Within B3PW91, monoclinic Ge$_{8}$Se$_{2}$TeS$_{5}$ (Cm, #8) (remark: doubtful) is found to have a theoretical band gap of 1.2 eV.
Within DFT (PBEsol), the (001) facet of monoclinic Mn$_{2}$VS$_{4}$ (C2/m, #12) (d$_{slab}$ = 15.6 Å) is found to have a theoretical band gap of 0.0 eV.
orthorhombic NaBi$_{3}$O$_{4}$Br$_{2}$ (Amm2, #38) was studied in DFT-LDA, where its theoretical widest gap near the Fermi level equals 2.057 eV and its theoretical gap between filled and empty levels equals 2.057 eV.
tetragonal Nb$_{3}$WRh$_{4}$Ni$_{8}$ (I4/mmm, #139) was studied in HSE06 hybrid DFT, where its density of states within about 0.4 eV of the Fermi level equals 0.568 states/eV per atom and its energy of mixing from WRhNi2 and NbRhNi2 in the P4/mmm structure equals 5.993 meV/atom.
Within r2SCAN meta-GGA, a Ta atom occupying a Nb lattice site (Ta$_{Nb}$) (6-fold site) in Dion–Jacobson layered perovskite CsSr$_{2}$Nb$_{3}$O$_{10}$ (1 of 6 replaced) is found to have a theoretical widest gap near the Fermi level of 2.243 eV and a theoretical gap between filled and empty levels of 2.243 eV.
N at the O position (site 2 of 3) in TaCsP2O8 (C2/m, No. 12) (1 in every 24 substituted) was studied in r²SCAN+rVV10 (remark: doubtful: it includes the strain energy of another functional's geometry), where its substitution energy equals 5.5 eV.
Within rVV10, a 2D slab of trigonal Ta$_{2}$NiS$_{4}$ (P$\bar{3}$m1, #164) (1-layer) is found to have a mean distance to the nearest neighbour of 2.466 Å, a height between the outermost atoms of 9.121 Å and a lattice constant a of 3.389 Å.
TaNb2Mo4W4 (C2/m) was studied in N12, where its theoretical band gap equals 0.0 eV.